DFT results

C7H8O2 in No. 14 / r2SCAN+rVV10 / enthalpy of formation -0.16 eV/atom
BiLa6Se3S2 in No. 12 / r2SCAN+rVV10 / average volume per atom 28.5 A^3/atom